At the PBEsol+U level, a (11-20)-oriented surface of delafossite PdCoO2 (slab thickness = 7.2 Å) shows a DOS within ~0.2 eV of E_F of 0.215 states/eV per atom.